{"formula": "ordered Zr0.2Ti0.8N", "sg": "R-3m", "xc": "GGA-PBEsol", "mean density of states in a window of roughly ±0.2 eV centred on EF [states/eV per atom]": 0.391}